Calculated properties

| compound | system | method | remark | isotropic ²⁹Si hyperfine parameter A_iso [MHz] | axial component b of the ²⁹Si hyperfine tensor (A∥ = a + 2b) [MHz] |
|---|---|---|---|---|---|
| silicon | pair made of a substitutional indium impurity and an iron interstitial defect, charge +1, spin 2, about Cs symmetry, nucleus: Si with 4 Si at 2.34 to 2.40 Å and 1 Fe at 2.84 Å, 2.84 Å from the atom with the most spin, mean of 2 alike | HSE06 | the isotropic part lacks core polarization | -4.03 | -0.64 |